{"formula": "La2Cu5Ge3", "sg": "P4mm", "case": "spin-orbit: if heavy", "xc": "r2SCAN", "resistivity at 300 K of a square wire 8 nm wide in r2SCAN, with any correction for spin-orbit coupling [μΩ cm]": 41.7}
{"formula": "Sc4GeS3", "sg": "I4/mmm", "xc": "r2SCAN", "resistivity at 300 K of a square wire 8 nm wide in r2SCAN, with any correction for spin-orbit coupling [μΩ cm]": 35.4, "Drude lifetime of the electrons at 300 K in r2SCAN, with any correction for spin-orbit coupling [fs]": 10.6, "phonon-limited resistivity at 77 K by Ziman's formula in r2SCAN, with any correction for spin-orbit coupling [μΩ cm]": 2.43, "plasma energy in r2SCAN, with any correction for spin-orbit coupling [eV]": 4.59, "rise of the phonon-limited resistivity with temperature at 300 K in r2SCAN, with any correction for spin-orbit coupling [% per K]": 0.383, "ratio of the highest to the lowest resistivity by direction in r2SCAN, with any correction for spin-orbit coupling": 1.03}
{"formula": "N1 Zn1 Zr3", "sg": "No. 63", "xc": "r2SCAN", "resistivity at 300 K of a square wire 8 nm wide in r2SCAN, with any correction for spin-orbit coupling [μΩ cm]": 35.7, "Drude lifetime of the electrons at 300 K in r2SCAN, with any correction for spin-orbit coupling [fs]": 7.9, "phonon-limited resistivity at 77 K by Ziman's formula in r2SCAN, with any correction for spin-orbit coupling [μΩ cm]": 8.34, "plasma energy in r2SCAN, with any correction for spin-orbit coupling [eV]": 3.29, "rise of the phonon-limited resistivity with temperature at 300 K in r2SCAN, with any correction for spin-orbit coupling [% per K]": 0.374, "ratio of the highest to the lowest resistivity by direction in r2SCAN, with any correction for spin-orbit coupling": 5.75}
{"formula": "B1 N1 Zr4", "sg": "No. 65", "case": "spin-orbit: if heavy", "xc": "r2SCAN", "resistivity at 300 K of a square wire 8 nm wide in r2SCAN, with any correction for spin-orbit coupling [μΩ cm]": 38.4}
{"formula": "Ga1 O1 Sc3", "sg": "No. 221", "xc": "r2SCAN", "resistivity at 300 K of a square wire 8 nm wide in r2SCAN, with any correction for spin-orbit coupling [μΩ cm]": 49.3, "Drude lifetime of the electrons at 300 K in r2SCAN, with any correction for spin-orbit coupling [fs]": 11.3, "phonon-limited resistivity at 77 K by Ziman's formula in r2SCAN, with any correction for spin-orbit coupling [μΩ cm]": 3.46, "plasma energy in r2SCAN, with any correction for spin-orbit coupling [eV]": 3.64, "rise of the phonon-limited resistivity with temperature at 300 K [% per K]": 0.396, "ratio of the highest to the lowest resistivity by direction in r2SCAN, with any correction for spin-orbit coupling": 1.00}
{"formula": "B2 N3 Ni2 Pr3", "sg": "No. 139", "xc": "r2SCAN", "resistivity at 300 K of a square wire 8 nm wide in r2SCAN, with any correction for spin-orbit coupling [μΩ cm]": 56.0, "Drude lifetime of the electrons at 300 K in r2SCAN, with any correction for spin-orbit coupling [fs]": 6.2, "phonon-limited resistivity at 77 K by Ziman's formula in r2SCAN, with any correction for spin-orbit coupling [μΩ cm]": 4.31, "plasma energy in r2SCAN, with any correction for spin-orbit coupling [eV]": 3.96, "rise of the phonon-limited resistivity with temperature at 300 K in r2SCAN, with any correction for spin-orbit coupling [% per K]": 0.430, "ratio of the highest to the lowest resistivity by direction": 2.16}
{"formula": "Dy2 N3 Zr1", "sg": "No. 164", "xc": "r2SCAN", "resistivity at 300 K of a square wire 8 nm wide in r2SCAN, with any correction for spin-orbit coupling [μΩ cm]": 35.6, "Drude lifetime of the electrons at 300 K in r2SCAN, with any correction for spin-orbit coupling [fs]": 10.4, "phonon-limited resistivity at 77 K by Ziman's formula in r2SCAN, with any correction for spin-orbit coupling [μΩ cm]": 1.42, "plasma energy in r2SCAN, with any correction for spin-orbit coupling [eV]": 4.87, "rise of the phonon-limited resistivity with temperature at 300 K in r2SCAN, with any correction for spin-orbit coupling [% per K]": 0.460, "ratio of the highest to the lowest resistivity by direction": 1.58}
{"formula": "Ba1 Cu2 Ga1", "sg": "No. 194", "case": "spin-orbit: if heavy", "xc": "r2SCAN", "resistivity at 300 K of a square wire 8 nm wide in r2SCAN, with any correction for spin-orbit coupling [μΩ cm]": 26.0}
{"formula": "S6 Sc3 Tm2", "sg": "No. 12", "xc": "r2SCAN", "resistivity at 300 K of a square wire 8 nm wide in r2SCAN, with any correction for spin-orbit coupling [μΩ cm]": 46.1, "Drude lifetime of the electrons at 300 K in r2SCAN, with any correction for spin-orbit coupling [fs]": 9.4, "phonon-limited resistivity at 77 K by Ziman's formula in r2SCAN, with any correction for spin-orbit coupling [μΩ cm]": 3.52, "plasma energy in r2SCAN, with any correction for spin-orbit coupling [eV]": 4.32, "rise of the phonon-limited resistivity with temperature at 300 K in r2SCAN, with any correction for spin-orbit coupling [% per K]": 0.379, "ratio of the highest to the lowest resistivity by direction": 1.37}
{"formula": "CaNi3Zn2", "sg": "Cmmm", "case": "spin-orbit: if heavy", "xc": "r2SCAN", "resistivity at 300 K of a square wire 8 nm wide in r2SCAN, with any correction for spin-orbit coupling [μΩ cm]": 25.6}
{"formula": "In1 S4 Sc2", "sg": "No. 227", "xc": "r2SCAN", "resistivity at 300 K of a square wire 8 nm wide in r2SCAN, with any correction for spin-orbit coupling [μΩ cm]": 180.6, "Drude lifetime of the electrons at 300 K in r2SCAN, with any correction for spin-orbit coupling [fs]": 5.5, "phonon-limited resistivity at 77 K by Ziman's formula in r2SCAN, with any correction for spin-orbit coupling [μΩ cm]": 21.48, "plasma energy in r2SCAN, with any correction for spin-orbit coupling [eV]": 2.54, "rise of the phonon-limited resistivity with temperature at 300 K [% per K]": 0.367, "ratio of the highest to the lowest resistivity by direction in r2SCAN, with any correction for spin-orbit coupling": 1.00}
{"formula": "C3 N1 Zr4", "sg": "No. 166", "xc": "r2SCAN", "resistivity at 300 K of a square wire 8 nm wide in r2SCAN, with any correction for spin-orbit coupling [μΩ cm]": 33.7, "Drude lifetime of the electrons at 300 K in r2SCAN, with any correction for spin-orbit coupling [fs]": 18.2, "phonon-limited resistivity at 77 K by Ziman's formula in r2SCAN, with any correction for spin-orbit coupling [μΩ cm]": 0.81, "plasma energy in r2SCAN, with any correction for spin-orbit coupling [eV]": 4.37, "rise of the phonon-limited resistivity with temperature at 300 K in r2SCAN, with any correction for spin-orbit coupling [% per K]": 0.500, "ratio of the highest to the lowest resistivity by direction in r2SCAN, with any correction for spin-orbit coupling": 1.97}
{"formula": "Ag1 In1 Ti4", "sg": "No. 65", "xc": "r2SCAN", "resistivity at 300 K of a square wire 8 nm wide in r2SCAN, with any correction for spin-orbit coupling [μΩ cm]": 57.2, "Drude lifetime of the electrons at 300 K in r2SCAN, with any correction for spin-orbit coupling [fs]": 13.0, "phonon-limited resistivity at 77 K by Ziman's formula in r2SCAN, with any correction for spin-orbit coupling [μΩ cm]": 4.33, "plasma energy in r2SCAN, with any correction for spin-orbit coupling [eV]": 3.30, "rise of the phonon-limited resistivity with temperature at 300 K [% per K]": 0.378, "ratio of the highest to the lowest resistivity by direction in r2SCAN, with any correction for spin-orbit coupling": 1.04}
{"formula": "Ba1 Cu2 Rh1", "sg": "No. 160", "xc": "r2SCAN", "resistivity at 300 K of a square wire 8 nm wide in r2SCAN, with any correction for spin-orbit coupling [μΩ cm]": 18.9, "Drude lifetime of the electrons at 300 K in r2SCAN, with any correction for spin-orbit coupling [fs]": 21.5, "phonon-limited resistivity at 77 K by Ziman's formula in r2SCAN, with any correction for spin-orbit coupling [μΩ cm]": 2.45, "plasma energy in r2SCAN [eV]": 4.29, "rise of the phonon-limited resistivity with temperature at 300 K in r2SCAN, with any correction for spin-orbit coupling [% per K]": 0.348, "ratio of the highest to the lowest resistivity by direction in r2SCAN, with any correction for spin-orbit coupling": 5.80}
{"formula": "Al2 O2 Y5", "sg": "No. 74", "xc": "r2SCAN", "resistivity at 300 K of a square wire 8 nm wide in r2SCAN, with any correction for spin-orbit coupling [μΩ cm]": 105.3, "Drude lifetime of the electrons at 300 K in r2SCAN, with any correction for spin-orbit coupling [fs]": 9.7, "phonon-limited resistivity at 77 K by Ziman's formula in r2SCAN, with any correction for spin-orbit coupling [μΩ cm]": 23.76, "plasma energy in r2SCAN, with any correction for spin-orbit coupling [eV]": 2.01, "rise of the phonon-limited resistivity with temperature at 300 K [% per K]": 0.357, "ratio of the highest to the lowest resistivity by direction in r2SCAN, with any correction for spin-orbit coupling": 2.23}
{"formula": "Rh2 Tc1 Ti3", "sg": "No. 123", "xc": "r2SCAN", "resistivity at 300 K of a square wire 8 nm wide in r2SCAN, with any correction for spin-orbit coupling [μΩ cm]": 31.7, "Drude lifetime of the electrons at 300 K in r2SCAN, with any correction for spin-orbit coupling [fs]": 10.4, "phonon-limited resistivity at 77 K by Ziman's formula in r2SCAN, with any correction for spin-orbit coupling [μΩ cm]": 3.87, "plasma energy in r2SCAN, with any correction for spin-orbit coupling [eV]": 4.30, "rise of the phonon-limited resistivity with temperature at 300 K in r2SCAN, with any correction for spin-orbit coupling [% per K]": 0.365, "ratio of the highest to the lowest resistivity by direction in r2SCAN, with any correction for spin-orbit coupling": 1.76}
{"formula": "RhPd", "sg": "R-3m", "xc": "r2SCAN", "resistivity at 300 K of a square wire 8 nm wide in r2SCAN, with any correction for spin-orbit coupling [μΩ cm]": 15.7, "Drude lifetime of the electrons at 300 K [fs]": 9.2, "phonon-limited resistivity at 77 K by Ziman's formula in r2SCAN, with any correction for spin-orbit coupling [μΩ cm]": 1.72, "plasma energy in r2SCAN [eV]": 6.75, "rise of the phonon-limited resistivity with temperature at 300 K in r2SCAN, with any correction for spin-orbit coupling [% per K]": 0.363, "ratio of the highest to the lowest resistivity by direction in r2SCAN, with any correction for spin-orbit coupling": 1.20}
{"formula": "O1 Ti12 Zr6", "sg": "No. 166", "xc": "r2SCAN", "resistivity at 300 K of a square wire 8 nm wide in r2SCAN, with any correction for spin-orbit coupling [μΩ cm]": 117.6, "Drude lifetime of the electrons at 300 K in r2SCAN, with any correction for spin-orbit coupling [fs]": 6.4, "phonon-limited resistivity at 77 K by Ziman's formula in r2SCAN, with any correction for spin-orbit coupling [μΩ cm]": 19.70, "plasma energy in r2SCAN, with any correction for spin-orbit coupling [eV]": 2.53, "rise of the phonon-limited resistivity with temperature at 300 K [% per K]": 0.360, "ratio of the highest to the lowest resistivity by direction in r2SCAN, with any correction for spin-orbit coupling": 1.27}
{"formula": "Cd1 N1 Zr2", "sg": "No. 194", "xc": "r2SCAN", "resistivity at 300 K of a square wire 8 nm wide in r2SCAN, with any correction for spin-orbit coupling [μΩ cm]": 34.9, "Drude lifetime of the electrons at 300 K in r2SCAN, with any correction for spin-orbit coupling [fs]": 12.6, "phonon-limited resistivity at 77 K by Ziman's formula in r2SCAN, with any correction for spin-orbit coupling [μΩ cm]": 3.53, "plasma energy in r2SCAN, with any correction for spin-orbit coupling [eV]": 3.99, "rise of the phonon-limited resistivity with temperature at 300 K in r2SCAN, with any correction for spin-orbit coupling [% per K]": 0.388, "ratio of the highest to the lowest resistivity by direction in r2SCAN, with any correction for spin-orbit coupling": 1.88}
{"formula": "In2 La1 Pd4", "sg": "No. 139", "xc": "r2SCAN", "resistivity at 300 K of a square wire 8 nm wide in r2SCAN, with any correction for spin-orbit coupling [μΩ cm]": 25.5, "Drude lifetime of the electrons at 300 K [fs]": 11.4, "phonon-limited resistivity at 77 K by Ziman's formula in r2SCAN, with any correction for spin-orbit coupling [μΩ cm]": 3.23, "plasma energy in r2SCAN [eV]": 5.25, "rise of the phonon-limited resistivity with temperature at 300 K in r2SCAN, with any correction for spin-orbit coupling [% per K]": 0.345, "ratio of the highest to the lowest resistivity by direction in r2SCAN, with any correction for spin-orbit coupling": 1.14}
{"formula": "P5 Y6", "sg": "No. 12", "xc": "r2SCAN", "resistivity at 300 K of a square wire 8 nm wide in r2SCAN, with any correction for spin-orbit coupling [μΩ cm]": 59.4, "Drude lifetime of the electrons at 300 K in r2SCAN, with any correction for spin-orbit coupling [fs]": 31.8, "phonon-limited resistivity at 77 K by Ziman's formula in r2SCAN, with any correction for spin-orbit coupling [μΩ cm]": 2.57, "plasma energy in r2SCAN, with any correction for spin-orbit coupling [eV]": 2.56, "rise of the phonon-limited resistivity with temperature at 300 K in r2SCAN, with any correction for spin-orbit coupling [% per K]": 0.390, "ratio of the highest to the lowest resistivity by direction": 1.20}
{"formula": "Al2 Ni1", "sg": "No. 225", "case": "spin-orbit: if heavy", "xc": "r2SCAN", "resistivity at 300 K of a square wire 8 nm wide in r2SCAN, with any correction for spin-orbit coupling [μΩ cm]": 14.2}
{"formula": "C1 Cd1 Mo2", "sg": "No. 194", "xc": "r2SCAN", "resistivity at 300 K of a square wire 8 nm wide in r2SCAN, with any correction for spin-orbit coupling [μΩ cm]": 46.2, "Drude lifetime of the electrons at 300 K in r2SCAN, with any correction for spin-orbit coupling [fs]": 6.3, "phonon-limited resistivity at 77 K by Ziman's formula in r2SCAN, with any correction for spin-orbit coupling [μΩ cm]": 5.18, "plasma energy in r2SCAN, with any correction for spin-orbit coupling [eV]": 4.27, "rise of the phonon-limited resistivity with temperature at 300 K in r2SCAN, with any correction for spin-orbit coupling [% per K]": 0.412, "ratio of the highest to the lowest resistivity by direction in r2SCAN, with any correction for spin-orbit coupling": 1.74}
{"formula": "P1 S2 Sc3", "sg": "No. 71", "xc": "r2SCAN", "resistivity at 300 K of a square wire 8 nm wide in r2SCAN, with any correction for spin-orbit coupling [μΩ cm]": 24.6, "Drude lifetime of the electrons at 300 K in r2SCAN, with any correction for spin-orbit coupling [fs]": 9.8, "phonon-limited resistivity at 77 K by Ziman's formula in r2SCAN, with any correction for spin-orbit coupling [μΩ cm]": 1.93, "plasma energy in r2SCAN, with any correction for spin-orbit coupling [eV]": 5.17, "rise of the phonon-limited resistivity with temperature at 300 K in r2SCAN, with any correction for spin-orbit coupling [% per K]": 0.388, "ratio of the highest to the lowest resistivity by direction in r2SCAN, with any correction for spin-orbit coupling": 1.51}
{"formula": "CsCl-type ruthenium aluminide", "xc": "r2SCAN", "resistivity at 300 K of a square wire 8 nm wide in r2SCAN, with any correction for spin-orbit coupling [μΩ cm]": 11.6, "Drude lifetime of the electrons at 300 K in r2SCAN, with any correction for spin-orbit coupling [fs]": 11.2, "phonon-limited resistivity at 77 K by Ziman's formula [μΩ cm]": 0.91, "plasma energy in r2SCAN, with any correction for spin-orbit coupling [eV]": 8.02, "rise of the phonon-limited resistivity with temperature at 300 K in r2SCAN, with any correction for spin-orbit coupling [% per K]": 0.373, "ratio of the highest to the lowest resistivity by direction in r2SCAN, with any correction for spin-orbit coupling": 1.00}
{"formula": "As1 Se2 Y3", "sg": "No. 12", "case": "spin-orbit: if heavy", "xc": "r2SCAN", "resistivity at 300 K of a square wire 8 nm wide in r2SCAN, with any correction for spin-orbit coupling [μΩ cm]": 41.8}
{"formula": "Al2 C1 V3", "sg": "No. 213", "xc": "r2SCAN", "resistivity at 300 K of a square wire 8 nm wide in r2SCAN, with any correction for spin-orbit coupling [μΩ cm]": 127.9, "Drude lifetime of the electrons at 300 K [fs]": 12.4, "phonon-limited resistivity at 77 K by Ziman's formula in r2SCAN, with any correction for spin-orbit coupling [μΩ cm]": 7.32, "plasma energy in r2SCAN [eV]": 2.02, "rise of the phonon-limited resistivity with temperature at 300 K in r2SCAN, with any correction for spin-orbit coupling [% per K]": 0.419, "ratio of the highest to the lowest resistivity by direction in r2SCAN, with any correction for spin-orbit coupling": 1.00}
{"formula": "As1 S3 Sc6", "sg": "No. 12", "case": "spin-orbit: if heavy", "xc": "r2SCAN", "resistivity at 300 K of a square wire 8 nm wide in r2SCAN, with any correction for spin-orbit coupling [μΩ cm]": 54.3}
{"formula": "Zr3Pd4Ge4", "sg": "Immm", "xc": "r2SCAN", "resistivity at 300 K of a square wire 8 nm wide in r2SCAN, with any correction for spin-orbit coupling [μΩ cm]": 77.2, "Drude lifetime of the electrons at 300 K in r2SCAN, with any correction for spin-orbit coupling [fs]": 25.7, "phonon-limited resistivity at 77 K by Ziman's formula in r2SCAN, with any correction for spin-orbit coupling [μΩ cm]": 10.26, "plasma energy in r2SCAN, with any correction for spin-orbit coupling [eV]": 1.76, "rise of the phonon-limited resistivity with temperature at 300 K [% per K]": 0.357, "ratio of the highest to the lowest resistivity by direction in r2SCAN, with any correction for spin-orbit coupling": 4.88}
{"formula": "Ge1 Si1 Zr3", "sg": "No. 65", "xc": "r2SCAN", "resistivity at 300 K of a square wire 8 nm wide in r2SCAN, with any correction for spin-orbit coupling [μΩ cm]": 48.7, "Drude lifetime of the electrons at 300 K in r2SCAN, with any correction for spin-orbit coupling [fs]": 10.9, "phonon-limited resistivity at 77 K by Ziman's formula [μΩ cm]": 5.19, "plasma energy in r2SCAN, with any correction for spin-orbit coupling [eV]": 3.41, "rise of the phonon-limited resistivity with temperature at 300 K in r2SCAN, with any correction for spin-orbit coupling [% per K]": 0.373, "ratio of the highest to the lowest resistivity by direction in r2SCAN, with any correction for spin-orbit coupling": 1.17}
{"formula": "SrGe2 (strontium digermanide)", "sg": "No. 164", "xc": "r2SCAN", "resistivity at 300 K of a square wire 8 nm wide in r2SCAN, with any correction for spin-orbit coupling [μΩ cm]": 148.1, "Drude lifetime of the electrons at 300 K [fs]": 34.8, "phonon-limited resistivity at 77 K by Ziman's formula in r2SCAN, with any correction for spin-orbit coupling [μΩ cm]": 9.73, "plasma energy in r2SCAN [eV]": 1.58, "rise of the phonon-limited resistivity with temperature at 300 K in r2SCAN, with any correction for spin-orbit coupling [% per K]": 0.357, "ratio of the highest to the lowest resistivity by direction in r2SCAN, with any correction for spin-orbit coupling": 2.65}
{"formula": "Ni1 Sc1 Si1", "sg": "No. 62", "xc": "r2SCAN", "resistivity at 300 K of a square wire 8 nm wide in r2SCAN, with any correction for spin-orbit coupling [μΩ cm]": 28.9, "Drude lifetime of the electrons at 300 K in r2SCAN, with any correction for spin-orbit coupling [fs]": 11.8, "phonon-limited resistivity at 77 K by Ziman's formula in r2SCAN, with any correction for spin-orbit coupling [μΩ cm]": 4.62, "plasma energy in r2SCAN, with any correction for spin-orbit coupling [eV]": 3.41, "rise of the phonon-limited resistivity with temperature at 300 K [% per K]": 0.378, "ratio of the highest to the lowest resistivity by direction in r2SCAN, with any correction for spin-orbit coupling": 3.36}